Formula  Space group  expt.  Theory  Cohesive energy by diffusion Monte Carlo [eV per atom]
AlSiCN  Pna2$_1$  -  diffusion Monte Carlo on cohesion (with LDA's fixed nodes)  6.05
BrF$_5$  P$\bar{1}$  -  diffusion Monte Carlo on cohesion (with LDA's fixed nodes)  1.72
rhombohedral AsI$_3$  -  cohesive energy = 1.76 eV per atom (heats of formation)  diffusion Monte Carlo on cohesion (with LDA's fixed nodes)  1.87
CsCN  R3m  -  diffusion Monte Carlo on cohesion (with LDA's fixed nodes)  4.78